Q: What does DFT-r2SCAN give for Pt5CdAs (P4/mmm)?
A: The principal EFG component Vzz at the Cd site is 0.47 ×10²¹ V/m², the electric field gradient asymmetry η at the cadmium nucleus is 0.00, the principal EFG component Vzz at the As site is 3.13 ×10²¹ V/m², the electric field gradient asymmetry η at the arsenic nucleus is 0.00, the modulus of the arsenic nuclear quadrupole coupling e²Qq/h is 23.5 MHz and the highest zero-field quadrupole resonance frequency of the As nuclei is 11.8 MHz.

Q: What does DFT-r2SCAN give for SrCu2Al (R3m)?
A: The unscreened free-electron (Drude) plasma energy is 5.25 eV, the smallest principal Drude plasma energy ħω_p is 2.50 eV, the lowest plasmon energy is 3.27 eV, the above-plasmon transparency window width is 0.00 eV, the −ε1/ε2 at 633 nm is 0.83 and the solar absorptivity of the opaque material is 34 %.

Q: What does DFT-r2SCAN give for Y3Co7Zn2 (R-3m)?
A: The cell volume per atom is 15 Å^3/atom.

Task: estimate the r²SCAN+rVV10 result for AgInAlSe4 (I-4).
Answer: K 30.7 GPa

Q: What does DFT-r2SCAN give for Mg2VRh3 (Cmmm)?
A: The real part ε1 of the complex permittivity for 633 nm light is 7.3 and the imaginary relative permittivity (2nk) at 633 nm is 30.

Task: estimate the r²SCAN+rVV10 result for Cs2CoSe2 (Ibam).
Answer: density-of-states mass of conduction electrons 6.8 m0, effective density of states in the conduction band at 300 K 4.4e+20 cm^-3, energy offset of the next same-spin conduction band 0.00 eV, effective mass of holes 4.2 m0, m*_DOS,h 8.8 m0 and effective density of states at the valence band edge at 300 K 6.6e+20 cm^-3

Q: What does DFT-r2SCAN give for Fe13Ge3 (Pm-3m)?
A: The volume scaling exponent of the magnetic moment is 0.66 and the K is 161 GPa.

Q: What does DFT-HSE06 give for MgFe2O4 (P4122)?
A: The largest magnitude of the magnetisation integrated over one Fe-centred atomic sphere is 3.99 μB.
In the lab, MgFe2O4 (spinel, Fd-3m) shows an ordered moment of 3.89 μB (for Fe, Fe3+ on tetrahedral A site, 14 mol% Mg on A sites, neutron diffraction).

Task: estimate the DFT-HSE06 result for Rb2Y2PaTe6 (C2/m).
Answer: computed min. direct gap 2.22 eV

Q: What does DFT-r2SCAN give for Y3RhPt2InGe2 (Amm2)?
A: The interband part of Im ε(ω) at a photon energy of 0.5 eV is 34, the interband part of Im ε(ω) at a photon energy of 0.75 eV is 19, the interband part of Im ε(ω) at a photon energy of 1 eV is 12, the interband part of Im ε(ω) at a photon energy of 1.25 eV is 17, the interband part of Im ε(ω) at a photon energy of 1.5 eV is 19 and the interband part of Im ε(ω) at a photon energy of 2 eV is 17.

Q: What does r²SCAN+rVV10 give for Na2Ag2NpTe4 (C2/m)?
A: The average QTAIM charge of Na is 0.86 e, the average QTAIM charge of Ag is 0.05 e, the average QTAIM charge of Np is 1.68 e and the average QTAIM charge of Te is -0.88 e.

Q: What does DFT-r2SCAN give for Hf4AgIn5 (P4/mmm)?
A: The principal EFG component Vzz at the Ag site is 0.86 ×10²¹ V/m² and the electric field gradient asymmetry η at the silver nucleus is 0.00.

Q: What does DFT-r2SCAN give for Hf5MoIn2 (I4/mmm)?
A: The density of states at the Fermi energy is 0.64 per eV per atom.

Task: estimate the DFT-r2SCAN result for BaSrHg4 (P6/mmm).
Answer: principal EFG component Vzz at the Ba site -2.20 ×10²¹ V/m², electric field gradient asymmetry η at the barium nucleus 0.00, modulus of the barium nuclear quadrupole coupling e²Qq/h 12.6 MHz and highest zero-field quadrupole resonance frequency of the Ba nuclei 6.28 MHz

Q: What does r²SCAN+U give for NiSbO4 (I41md)?
A: The average QTAIM charge of Ni is 1.51 e, the average QTAIM charge of Sb is 3.10 e and the average QTAIM charge of O is -1.15 e.

Task: estimate the r²SCAN+rVV10 result for TmInSnBr6 (P312).
Answer: heat of formation -1.4 eV atom⁻¹